We ran HSE06-D3(BJ)//r2SCAN+rVV10 on bis(ethylbenzene)molybdenum adsorbed on a full inhibitor layer of acetic acid (bound by AcOH + OH* → C2H3O2* + H2O; 3.4 per nm²) on amorphous SiO<sub>2</sub> film surface with an areal OH density of 4.1/nm² (1.45 nm² cell) (remark: not checked against measurements; one patch of a glass that a learned potential made; the slab has a lower form) and found that its adsorption energy for molecular (undissociated) adsorption, negative if favourable is -0.74 eV. When methoxo(methyl)bis(methylcyclopentadienyl)hafnium adsorbed on OH- and NH-terminated β-Si<sub>3</sub>N<sub>4</sub>(0001) (6.0 OH/nm², 6.0 NH/nm²) (1.50 nm² cell) is calculated with ωB97M-V//r2SCAN+rVV10 (remark: not checked against measurements; the slab has a lower form), the adsorption energy for molecular (undissociated) adsorption, negative if favourable is -1.19 eV. When methoxo(methyl)bis(methylcyclopentadienyl)hafnium adsorbed on a full inhibitor layer of (dimethylamino)trimethylsilane (bound by SiMe3(NMe2) → SiC5H14N* + ½ H2; 1.9 per nm²), less one molecule per cell, on bare Ru(0001) (1.57 nm² cell) is calculated with optB88-vdW//r2SCAN+rVV10 (remark: not checked against measurements), the adsorption energy for molecular (undissociated) adsorption, negative if favourable is -1.32 eV.